First-principles data

Task: estimate the OFR2 result for WIr4Al5 (P4/mmm).
Answer: density of states within about 0.2 eV of the Fermi level 0.422 states/eV per atom

Q: What does LDA give for orthorhombic ordered W$_{0.75}$Mo$_{0.25}$Ta$_{2}$ (Immm, No. 71) (pressure: 4 GPa)?
A: The density of states within about 0.4 eV of the Fermi level is 0.941 states/eV per atom.

Q: What does PBEsol give for rhombohedral ZnInF$_{6}$ (R$\bar{3}$, No. 148) (strained +1.8% in shear between [0001] and [1$\bar{1}$00])?
A: The density of states within about 0.2 eV of the Fermi level is 0.954 states/eV per atom, the energy relative to the unstrained cell is 0.470 meV/atom and the shear stress is 0.601 GPa.

Q: What does PBEsol give for B2 MnPd (ε$_{biax}$ = +2% in the (110) plane, all other strains zero) (remark: not the ground state)?
A: The net moment is 2.2 μB per atom.

Q: What does PBEsol give for MnNa3H6 (R-3) (-3.6% biaxial strain parallel to (11-20))?
A: The net moment is 0.2 μB per atom.

Task: estimate the PBEsol result for trigonal In$_{5}$GaP$_{5}$As (P3m1, No. 156).
Answer: lowest optical phonon at the zone centre (negative if imaginary) 31.85 cm⁻¹

Q: What does HSE06 give for trigonal CsCdBiCl$_{6}$ (P312, No. 149)?
A: The mean electron mass is 1.14 electron masses.

Q: What does PBEsol give for BaCu2InS4 (I222)?
A: The elastic Debye temperature is 255.4 K.

Q: What does PBEsol give for YRhAuIn (Pmmm) (remark: without LO-TO splitting)?
A: The top optical phonon is 185 cm⁻¹.

Q: What does rVV10 give for Hf2TiS2Se4 (P-3m1)?
A: The volume is 24 Å³ per atom.

Q: What does PBEsol give for hexagonal ScAgO$_{2}$ (P6$_{3}$/mmc, No. 194) (pressure: 4 GPa)?
A: The volume is 13 Å³ per atom.

Task: estimate the HISS result for monoclinic sodium ozonide (P2$_{1}$, No. 4) (remark: doubtful: it relaxed to a cell whose proportions differ from the given one's by over 8%).
Answer: density of states within about 0.2 eV of the Fermi level 0.553 states/eV per atom

Task: estimate the PET-OMAD-S (machine-learned potential) result for tetragonal LaMg$_{4}$Ge$_{3}$ (P4/mmm, No. 123).
Answer: lowest optical phonon at the zone centre (negative if imaginary) 74.85 cm⁻¹

Q: What does LDA give for cubic V$_{3}$SnN (Pm$\bar{3}$m, No. 221)?
A: The bulk modulus is 230 GPa.

Q: What does PET-MAD-S 1.6+D3(BJ) (machine-learned potential) give for trigonal HgAlSF (P3m1, No. 156)?
A: The bulk modulus is 20 GPa.

Task: estimate the r2SCAN result for hexagonal Pd$_{3}$Pt$_{3}$GeSi$_{2}$ (P$\bar{6}$, No. 174).
Answer: energy of formation -0.7 eV per atom